In₂FeTe₄ (I4̄2m) by r2SCAN+rVV10 → mean net atomic charge of Fe from Bader analysis 0.73 e, mean net atomic charge of In from Bader analysis 0.80 e, mean net atomic charge of Te from Bader analysis -0.58 e
C₅H₃BrOS (P2₁/c) by r2SCAN+rVV10 → mean net atomic charge of C from Bader analysis 0.10 e, mean net atomic charge of H from Bader analysis 0.12 e, mean net atomic charge of O from Bader analysis -1.19 e, mean net atomic charge of S from Bader analysis 0.36 e, mean net atomic charge of Br from Bader analysis -0.02 e
Sr2Pd3Au (R-3m) by r2SCAN → mean net atomic charge of Sr from Bader analysis 1.34 e, mean net atomic charge of Pd from Bader analysis -0.63 e, mean net atomic charge of Au from Bader analysis -0.78 e
CaAgP (Pnma) by r2SCAN → mean net atomic charge of Ca from Bader analysis 1.41 e, mean net atomic charge of Ag from Bader analysis -0.07 e, mean net atomic charge of P from Bader analysis -1.34 e
LaBa₈ (I4/mmm) by r2SCAN → mean net atomic charge of Ba from Bader analysis 0.19 e, mean net atomic charge of La from Bader analysis -1.53 e
RbSb₂Se₄ (P1̄) by r2SCAN+rVV10 → mean net atomic charge of Rb from Bader analysis 0.82 e, mean net atomic charge of Sb from Bader analysis 0.96 e, mean net atomic charge of Se from Bader analysis -0.68 e
Ba₂AsTe₅ (Cm) by r2SCAN+rVV10 → mean net atomic charge of Ba from Bader analysis 1.43 e, mean net atomic charge of As from Bader analysis -0.04 e, mean net atomic charge of Te from Bader analysis -0.56 e
SrCu9Ga4 (I4/mcm) by r2SCAN → mean net atomic charge of Sr from Bader analysis 1.41 e, mean net atomic charge of Cu from Bader analysis -0.19 e, mean net atomic charge of Ga from Bader analysis 0.07 e
VTl₃Cs₃I₈ (R3̄m) by r2SCAN+U+rVV10 → mean net atomic charge of Cs from Bader analysis 0.81 e, mean net atomic charge of Tl from Bader analysis 0.60 e, mean net atomic charge of V from Bader analysis 1.26 e, mean net atomic charge of I from Bader analysis -0.69 e
Sn₃Pd₁₂Y (P4/mmm) by r2SCAN → mean net atomic charge of Y from Bader analysis 1.73 e, mean net atomic charge of Pd from Bader analysis -0.36 e, mean net atomic charge of Sn from Bader analysis 0.87 e
Tl₂Ba₄O₉C (Cm) by r2SCAN → mean net atomic charge of Tl from Bader analysis 1.40 e, mean net atomic charge of Ba from Bader analysis 1.59 e, mean net atomic charge of C from Bader analysis 2.32 e, mean net atomic charge of O from Bader analysis -1.28 e
Rb₂AsP₂ (Fmmm) by r2SCAN+rVV10 → mean net atomic charge of Rb from Bader analysis 0.78 e, mean net atomic charge of As from Bader analysis -0.41 e, mean net atomic charge of P from Bader analysis -0.57 e
Mn₂LaGeC (Cmcm) by r2SCAN → mean net atomic charge of La from Bader analysis 1.64 e, mean net atomic charge of Mn from Bader analysis 0.57 e, mean net atomic charge of Ge from Bader analysis -1.15 e, mean net atomic charge of C from Bader analysis -1.62 e
RbPbYO3 (P21/m) by r2SCAN+rVV10 → mean net atomic charge of Rb from Bader analysis 0.82 e, mean net atomic charge of Pb from Bader analysis 1.18 e, mean net atomic charge of Y from Bader analysis 2.18 e, mean net atomic charge of O from Bader analysis -1.39 e
Pt₉Mn₂Cr (P4/mmm) by r2SCAN → mean net atomic charge of Cr from Bader analysis 1.21 e, mean net atomic charge of Mn from Bader analysis 1.12 e, mean net atomic charge of Pt from Bader analysis -0.38 e
Rh4Cu5 (I4/mmm) by r2SCAN → mean net atomic charge of Rh from Bader analysis -0.18 e, mean net atomic charge of Cu from Bader analysis 0.14 e
CoSrO₃ (Cmc2₁) by r2SCAN+U → mean net atomic charge of Sr from Bader analysis 1.64 e, mean net atomic charge of Co from Bader analysis 1.75 e, mean net atomic charge of O from Bader analysis -1.13 e
VTaLa₂N₅ (P2₁) by r2SCAN → mean net atomic charge of La from Bader analysis 1.90 e, mean net atomic charge of Ta from Bader analysis 2.38 e, mean net atomic charge of V from Bader analysis 1.84 e, mean net atomic charge of N from Bader analysis -1.60 e
In₄Ir₂Sc₃ (P6̄) by r2SCAN → mean net atomic charge of Sc from Bader analysis 1.55 e, mean net atomic charge of Ir from Bader analysis -1.84 e, mean net atomic charge of In from Bader analysis -0.24 e
Y3W2N6 (I4/mmm) by r2SCAN → mean net atomic charge of Y from Bader analysis 2.02 e, mean net atomic charge of W from Bader analysis 2.09 e, mean net atomic charge of N from Bader analysis -1.71 e
SnGa₉Mg₂ (P4/mmm) by r2SCAN → mean net atomic charge of Mg from Bader analysis 1.57 e, mean net atomic charge of Ga from Bader analysis -0.36 e, mean net atomic charge of Sn from Bader analysis 0.09 e
Ga₂Ni₈Si (C2/m) by r2SCAN → mean net atomic charge of Ni from Bader analysis -0.15 e, mean net atomic charge of Ga from Bader analysis 0.39 e, mean net atomic charge of Si from Bader analysis 0.40 e
C₁₂H₁₇N₃O₂S (Pc) by r2SCAN+rVV10 → mean net atomic charge of C from Bader analysis 0.28 e, mean net atomic charge of H from Bader analysis 0.12 e, mean net atomic charge of O from Bader analysis -1.19 e, mean net atomic charge of N from Bader analysis -0.99 e, mean net atomic charge of S from Bader analysis -0.10 e
AlRuCrV (F4̄3m) by r2SCAN → mean net atomic charge of V from Bader analysis 0.90 e, mean net atomic charge of Cr from Bader analysis 0.07 e, mean net atomic charge of Ru from Bader analysis -2.49 e, mean net atomic charge of Al from Bader analysis 1.52 e
GaInCu₂Pd₂Zr₂ (P4̄m2) by r2SCAN → mean net atomic charge of Zr from Bader analysis 1.60 e, mean net atomic charge of Pd from Bader analysis -1.15 e, mean net atomic charge of Cu from Bader analysis -0.49 e, mean net atomic charge of In from Bader analysis 0.05 e, mean net atomic charge of Ga from Bader analysis 0.03 e
MnF₅ (P2₁) by r2SCAN+U+rVV10 → mean net atomic charge of Mn from Bader analysis 2.35 e, mean net atomic charge of F from Bader analysis -0.47 e
Cs2CrS4 (Pnma) by r2SCAN+rVV10 → mean net atomic charge of Cs from Bader analysis 0.83 e, mean net atomic charge of Cr from Bader analysis 1.36 e, mean net atomic charge of S from Bader analysis -0.75 e
PtPd₃Ge (C2/m) by r2SCAN → mean net atomic charge of Pd from Bader analysis -0.10 e, mean net atomic charge of Pt from Bader analysis -0.39 e, mean net atomic charge of Ge from Bader analysis 0.68 e
Rh₂AgTe₄ (Fd3̄m) by r2SCAN+rVV10 → mean net atomic charge of Ag from Bader analysis 0.07 e, mean net atomic charge of Rh from Bader analysis -0.17 e, mean net atomic charge of Te from Bader analysis 0.07 e
Na₃P₃O₆N₃H₃·H₂O (C2) by r2SCAN → mean net atomic charge of Na from Bader analysis 0.90 e, mean net atomic charge of P from Bader analysis 3.76 e, mean net atomic charge of O from Bader analysis -1.54 e, mean net atomic charge of N from Bader analysis -1.97 e, mean net atomic charge of H from Bader analysis 0.54 e
Al₂Ag₆Mg (C2/c) by r2SCAN → mean net atomic charge of Mg from Bader analysis 1.57 e, mean net atomic charge of Ag from Bader analysis -0.64 e, mean net atomic charge of Al from Bader analysis 1.13 e
SrBiO3 (P21/c) by r2SCAN → mean net atomic charge of Sr from Bader analysis 1.63 e, mean net atomic charge of Bi from Bader analysis 2.24 e, mean net atomic charge of O from Bader analysis -1.29 e